DFT results

## Y₂Ir₂Li in Immm, No. 71
LDA results
remark: doubtful: it includes the strain energy of another functional's geometry
ΔH_f: -0.62 eV/atom

## LiLuSi₂O₆ in R3̄, No. 148
LDA results
ΔH_f: -3.17 eV/atom

## Mg₂NbPd₃ in P4/mmm, No. 123
N12 results
ΔH_f: -0.52 eV/atom

## AuInTe₂ in I4̄2d, No. 122
r²SCAN+SOC results
ΔH_f: -0.28 eV/atom